First-principles data

Within ωB97M-V//ωB97X-D3(BJ), gaseous NiBr2 (name: nickel dibromide) (remark: not a one-electron transition, so may not be a spectrum's first strong band) is found to have a change in the anion's energy on relaxing from the neutral's geometry of -0.05 eV.

Within ωB97M-V//ωB97X-D3(BJ), gaseous IrMe2 (name: dimethyliridium) (remark: a ground state's spin is unsure) is found to have a change in the anion's energy on relaxing from the neutral's geometry of -0.02 eV.

gaseous IrF3Cl (name: chlorotrifluoroiridium) was studied in ωB97M-V//ωB97X-D3(BJ), where its change in the anion's energy on relaxing from the neutral's geometry equals -0.24 eV.

gaseous WF5(OtBu) (name: (tert-butoxo)pentafluorotungsten) was studied in ωB97M-V//ωB97X-D3(BJ), where its change in the anion's energy on relaxing from the neutral's geometry equals -0.55 eV.

Within ωB97M-V//ωB97X-D3(BJ), gaseous Mo(OAc)2 (name: bis(acetato)molybdenum) (remark: a ground state's spin is unsure) is found to have a change in the anion's energy on relaxing from the neutral's geometry of 0.04 eV.

gaseous SbOBr2 (name: dibromooxoantimony) was studied in ωB97M-V//ωB97X-D3(BJ), where its change in the anion's energy on relaxing from the neutral's geometry equals -0.47 eV.

Within ωB97M-V//ωB97X-D3(BJ), gaseous Ta(NEtMe) (name: (ethylmethylamido)tantalum) is found to have a change in the anion's energy on relaxing from the neutral's geometry of -0.05 eV.

gaseous FeF(CO)2 (name: dicarbonylfluoroiron) was studied in ωB97M-V//ωB97X-D3(BJ) (remark: a ground state's spin is unsure; spin-contaminated), where its change in the anion's energy on relaxing from the neutral's geometry equals -0.38 eV.